At the DFT-PBEsol level, BaCaCdPAs [Cmc21] shows an effective mass of electrons of 0.33 m_e.